Simulation summary

Within N12, L21 GaMnCo2 (biaxially strained by +1% in the (111) plane) is found to have a volume of 11.4 Å³/atom.